Computed values

TlAl<sub>2</sub>AsO<sub>6</sub> (space group P-3, No. 147) | r2SCAN+rVV10 | bulk modulus B 55 GPa
Zr<sub>3</sub>Be<sub>5</sub>Zn (space group P-6m2, No. 187) | r2SCAN meta-GGA | bulk modulus B 122 GPa
MgThSe<sub>3</sub> (space group Pnma, No. 62) | r2SCAN+rVV10 | bulk modulus B 67 GPa
lanthanum oxyiodide (LaOI) (space group P4/nmm, No. 129) | r2SCAN+rVV10 | bulk modulus B 32 GPa
thallium antimony telluride (TlSbTe<sub>2</sub>) (space group P-1, No. 2) | r2SCAN+rVV10 | bulk modulus B 22 GPa
gallium monoxide (GaO) (space group P6<sub>3</sub>/mmc, No. 194) | r2SCAN+rVV10 | bulk modulus B 90 GPa
Re3O8 (space group P2/m), no spin | DFT (PBE) | bulk modulus B 223 GPa
La<sub>2</sub>IrPtAs<sub>2</sub> (space group P-3m1, No. 164) | r2SCAN meta-GGA | bulk modulus B 113 GPa